Calculated properties

Compound & Symmetry & Case & Method & Remark & Result \\
\hline
hafnium tungsten oxide HfW$_3$O$_8$ & No. 21 & - & PBEsol & - & density of states within about 0.4 eV of the Fermi level 0.285 states/eV per atom \\
ordered VS$_{0.5}$Se$_{1.5}$ & No. 31 & - & r²SCAN+rVV10 & doubtful: the average over energy may be far from the value at the Fermi level itself, and can even change the other way & density of states within about 0.4 eV of the Fermi level 0.495 states/eV per atom \\
C$_{18}$H$_{10}$F$_2$N$_2$O$_4$ & No. 2 & - & rVV10 & - & density of states within about 0.4 eV of the Fermi level 0.091 states/eV per atom \\
CmPd$_3$ & No. 221 & +3% [110] uniaxial strain & PBEsol+SOC & - & density of states within about 0.4 eV of the Fermi level 0.725 states/eV per atom; largest spin moment on one atom 6.414 μB; largest orbital moment on one atom, in size 0.058 μB \\
barium tin copper selenide BaSnCuSe$_3$ & No. 11 & - & r²SCAN & - & density of states within about 0.4 eV of the Fermi level 0.439 states/eV per atom \\
ordered Cu$_5$Al$_{0.5}$In$_{0.5}$ & No. 189 & (0001) biaxial strain, ε = +1% & rMS-RPBEl & - & density of states within about 0.4 eV of the Fermi level 0.283 states/eV per atom \\
Pt-Au-Sn compound Pt$_9$AuSn$_2$ & No. 123 & - & BLYP & - & density of states within about 0.4 eV of the Fermi level 0.781 states/eV per atom \\
Ti$_8$C$_2$N$_3$ & No. 12 & (001) biaxial strain, ε = -0.75% & r²SCAN & - & density of states within about 0.4 eV of the Fermi level 0.499 states/eV per atom; energy relative to the unstrained cell 1.860 meV/atom; mean in-plane stress, positive in tension -3.245 GPa \\
WReS$_2$Se$_2$ & No. 6 & - & HSE06+D3(BJ) & - & density of states within about 0.4 eV of the Fermi level 0.105 states/eV per atom \\
Nb-Sn compound NbSn$_2$ & No. 70 & pressurized to 2 GPa & LDA & - & density of states within about 0.4 eV of the Fermi level 0.528 states/eV per atom \\
W-Co-Pt-Ni compound W$_6$CoPtNi$_4$ & No. 38 & (100) biaxial strain, ε = -3% & r²SCAN+SOC & - & density of states within about 0.4 eV of the Fermi level 0.747 states/eV per atom \\
CoAl2SeO8 & Cmmm & on the lattice of CoAl2TeO8 & PBEsol & - & density of states within about 0.4 eV of the Fermi level 0.243 states/eV per atom; spin polarisation near the Fermi level -57.18 %; largest spin moment on one atom 0.625 μB \\
Bi-Ni-Cu-Sn compound BiNi$_8$CuSn$_2$ & No. 156 & - & PBEsol & - & density of states within about 0.4 eV of the Fermi level 0.760 states/eV per atom \\
In$_7$PBi$_4$Sb$_2$ & No. 160 & - & LDA & - & density of states within about 0.4 eV of the Fermi level 0.122 states/eV per atom \\
Ag4Ba2SrCaBi4 & C2/m & - & r²SCAN & - & density of states within about 0.4 eV of the Fermi level 0.059 states/eV per atom \\
TiW2Mo4Al & R3m & +2% uniaxial strain along [0001] & vdW-DF-C09 & - & density of states within about 0.4 eV of the Fermi level 0.857 states/eV per atom \\
MgAg$_2$GeSe$_2$Te$_2$ & No. 1 & - & r²SCAN & - & density of states within about 0.4 eV of the Fermi level 0.349 states/eV per atom \\
Co2PtPd & P4/mmm & spins ferromagnetic & r²SCAN-L & - & density of states within about 0.4 eV of the Fermi level 1.029 states/eV per atom; spin polarisation near the Fermi level -67.93 %; largest spin moment on one atom 1.940 μB \\
tantalum tungsten sulfide TaWS$_5$ & No. 15 & - & PBEsol & - & density of states within about 0.4 eV of the Fermi level 0.542 states/eV per atom \\
TaNb2Ni2Al7 & Cm & at 4 GPa & rMS-RPBEl & - & density of states within about 0.4 eV of the Fermi level 0.580 states/eV per atom \\
Hf$_5$S$_2$Se$_6$Te$_2$ & No. 156 & - & rev-vdW-DF2 & - & density of states within about 0.4 eV of the Fermi level 0.217 states/eV per atom \\
PbSi4C7 & Amm2 & - & r²SCAN & doubtful & density of states within about 0.4 eV of the Fermi level 0.279 states/eV per atom \\
tungsten violet oxide & No. 10 & (001) biaxial strain, ε = +0.75% & optB86b-vdW & - & density of states within about 0.4 eV of the Fermi level 0.192 states/eV per atom \\
Ru-Cu-Ir-Co compound Ru$_6$Cu$_2$IrCo$_6$ & No. 8 & +1.6% [001] uniaxial strain, lateral dimensions fixed & HSE06 & not the ground state & density of states within about 0.4 eV of the Fermi level 0.490 states/eV per atom; spin polarisation near the Fermi level -20.14 %; largest spin moment on one atom 2.345 μB \\
Mn-Fe-Ni compound Mn$_3$Fe$_2$Ni & No. 139 & - & r²SCAN & - & density of states within about 0.4 eV of the Fermi level 0.642 states/eV per atom; spin polarisation near the Fermi level 89.52 %; largest spin moment on one atom 3.423 μB \\
Au-Ag compound Au$_8$Ag$_3$ & No. 12 & (001) biaxial strain, ε = -3% & r²SCAN & - & density of states within about 0.4 eV of the Fermi level 0.249 states/eV per atom; energy relative to the unstrained cell 11.45 meV/atom; mean in-plane stress, positive in tension -3.385 GPa \\
VCo5Ga6 & Immm & - & SOGGA & - & density of states within about 0.4 eV of the Fermi level 0.670 states/eV per atom; spin polarisation near the Fermi level 6.25 %; largest spin moment on one atom 1.508 μB \\
Fe3Co2PdNi6 & Pmm2 & - & WC & - & density of states within about 0.4 eV of the Fermi level 0.790 states/eV per atom; spin polarisation near the Fermi level -53.76 %; largest spin moment on one atom 2.958 μB \\
Nb-Mn-Co-Zn compound Nb$_3$Mn$_5$Co$_3$Zn & No. 156 & -0.75% [0001] uniaxial strain & PBEsol & - & density of states within about 0.4 eV of the Fermi level 1.171 states/eV per atom; spin polarisation near the Fermi level -3.16 %; largest spin moment on one atom 0.661 μB; energy relative to the unstrained cell 0.670 meV/atom; uniaxial stress, positive in tension -2.144 GPa \\
molybdenum iron boride MoFe$_3$B$_4$ & No. 6 & - & r²SCAN & - & density of states within about 0.4 eV of the Fermi level 0.442 states/eV per atom; spin polarisation near the Fermi level -40.82 %; largest spin moment on one atom 2.559 μB \\
strontium palladium bismuth antimonide Sr$_4$Pd$_8$Bi$_3$Sb & No. 42 & (010) in-plane biaxial strain of +3%, no out-of-plane cell relaxation & HSE06 & - & density of states within about 0.4 eV of the Fermi level 0.296 states/eV per atom; energy relative to the unstrained cell 15.37 meV/atom; mean in-plane stress, positive in tension 3.107 GPa \\
ferric selenide & No. 148 & ferromagnetic configuration & PBEsol & - & density of states within about 0.4 eV of the Fermi level 1.071 states/eV per atom; spin polarisation near the Fermi level -26.93 %; largest spin moment on one atom 1.542 μB \\